[SevenNet-l3i5 (machine-learned potential)] cubic ordered Cs0.25K0.75Cl (space group Pm-3m), K_Cs⁰, pure-element reservoirs, 32-atom supercell: formation energy = -0.29 eV
[r2SCAN meta-GGA] tetragonal Cs2SnBrI5 (space group I4mm), V_Cs⁰, pure-element reservoirs, 36-atom supercell: formation energy = 4.77 eV
[AM05] HfZrSi2O8 (space group I-4m2), neutral Si vacancy (site 2 of 2), 36-atom cell: net spin moment of the cell = 4 μB, largest spin moment on one atom = 0.798 μB
[GGA-PBE] rhombohedral Ga5AlAs6 (space group R3), S_As (site 3 of 4), sublattice concentration 1/12: lattice constant a = 7.033 Å, lattice constant c = 19.91 Å, mean distance from the doped site to its 4 nearest neighbours = 2.497 Å, change in volume per atom = 0.153 %
[SCAN] B1 cadmium monosulfide, Hg_Cd, sublattice concentration 1/16: theoretical gap between filled and empty levels = 0.000 eV
[GGA-PBEsol] AlCu (space group P4/mmm), (110) surface, 10.0 Å film: mean distance to the nearest neighbour = 2.556 Å, distance between the film's outermost nuclei = 8.301 Å, shortest distance between two atoms = 2.521 Å
[GGA-PBEsol] rhombohedral Cu3VSe3S (space group R3m): formation energy = -0.51 eV per atom
[GGA-PBE] trigonal CaAl2Ge2 (10-11) (space group P-3m1), 6.5-Å-thick slab: ionization energy = 4.21 eV